DFT results

Compound & Symmetry & Method & ⟨d$_{NN}$⟩ (Rb site, 19-fold coordination) [Å] \\
\hline
Rb2O6BrCl & Cm & PBEsol & 3.412 \\